{"formula": "Zn₃Mg₂SeS₄", "sg": "I4̄m2", "case": "vacant sulfur site (VS), site 4f at 0 0.5 0.05", "xc": "r²SCAN with HSE06 band edges", "remark": "further charges may be stable", "transition level above valence band (+2/0) [eV]": 1.96, "transition level below conduction band (+2/0) [eV]": 1.57, "transition level above valence band (0/-2) [eV]": 3.16, "transition level below conduction band (0/-2) [eV]": 0.37}
{"formula": "olivine-type Mg₂GeS₄", "case": "germanium-on-sulfur antisite defect (GeS), site 8d at 0.17 0.52 0.25, in the growth that favours it most", "xc": "r²SCAN with HSE06 band edges", "formation energy with Fermi level at valence band top (charge -2) [eV]": 8.97}
{"formula": "Al₃NiY₃Ge₂(101̄0)", "sg": "P6̄2m", "case": "terminated by Y over Ge", "xc": "r2SCAN meta-GGA", "work function [eV]": 3.0}
{"formula": "In₃Ir₂NiY₃", "sg": "P6̄2m", "case": "Ru as a dilute alloying solute", "xc": "r2SCAN meta-GGA", "remark": "it replaces Ir", "heat of solution at saturation [eV]": 0.15, "change of volume [Å³ per solute atom]": -0.5}
{"formula": "monoclinic LaTaO4", "sg": "P21/c", "case": "(012) surface, ending in O over 2 O, from the bulk band edges", "xc": "HSE06 hybrid DFT", "ionization potential [eV]": 7.7}
{"formula": "Ca₅B₃O₉F", "sg": "Cm", "case": "beryllium atom occupying a boron lattice site (BeB), site 4b at 0.42 0.3 0.05", "xc": "r²SCAN with HSE06 band edges", "emission width at 300 K (electron capture at charge 0) [eV]": 0.89}
{"formula": "β-Ga₂O₃", "case": "arsenic diffusing interstitially, q = +5", "xc": "RPA+ on HSE06's orbitals", "remark": "r2SCAN's barrier changed by +0.31 eV from the smaller supercell to the larger, so it may not be converged in the cell's size; In r2SCAN a form with the displaced host atom further from the guest, or the host further rearranged, lies up to 0.4 eV below the lowest compact form; r2SCAN's value in the smaller cell, where this and the later corrections are taken, differs from the larger cell's by 0.31 eV; this method missed its lab check", "migration barrier (along [0 0 1]) [eV]": 1.39}
{"formula": "Sc3Co2Si3", "sg": "Cmcm", "case": "(010) surface, ending in 2 Sc over 2 Si", "xc": "r2SCAN meta-GGA", "tensile surface stress averaged over directions [N/m]": 0.7}
{"formula": "In₂Sc₆O(111)", "sg": "Fm3̄m", "case": "terminated by half a plane of O over Sc₃In", "xc": "r2SCAN meta-GGA", "work function [eV]": 3.8}
{"formula": "Cd₃HgSe₄", "sg": "P4̄3m", "case": "indium atom occupying a cadmium lattice site (InCd), in the growth that favours it most", "xc": "r²SCAN+rVV10 with HSE06 band edges", "formation energy with Fermi level at valence band top (charge +1) [eV]": -0.97, "formation energy with Fermi level at valence band top (charge 0) [eV]": 0.09}
{"formula": "InAsS", "sg": "P21/m", "case": "(100) surface, ending in S over In", "xc": "r²SCAN+rVV10", "tensile surface stress averaged over directions [N/m]": 0.7}
{"formula": "SnV4O12", "sg": "C2", "case": "(100) surface, ending in 2 O (out of 3 O) over O, O, V, V, O (out of 3 O) and O, from the bulk band edges", "xc": "r2SCAN meta-GGA", "ionization potential [eV]": 9.6}
{"formula": "Hf3O3N2", "sg": "Cmcm", "case": "(110) surface, ending in 2 N over O, from the bulk band edges", "xc": "r2SCAN meta-GGA", "ionization potential [eV]": 5.8}
{"formula": "Al₁₄Ca₁₁O₃₂", "sg": "C2", "case": "calcium-on-aluminum antisite defect (CaAl), site 4c at 0.02 0.13 0.29, in the growth that favours it most", "xc": "r²SCAN with HSE06 band edges", "remark": "further charges may be stable", "formation energy with Fermi level in mid gap [eV]": 2.79}
{"formula": "stannite SnMgCu₂S₄", "case": "antimony atom occupying a tin lattice site (SbSn)", "xc": "HSE06 hybrid DFT", "transition level above valence band (+1/0) [eV]": 0.76, "transition level below conduction band (+1/0) [eV]": 0.71, "transition level above valence band (0/-1) [eV]": 1.36, "transition level below conduction band (0/-1) [eV]": 0.12}
{"formula": "InAt₂", "sg": "Pnna", "xc": "r²SCAN+rVV10", "formation energy [eV per atom]": -0.4}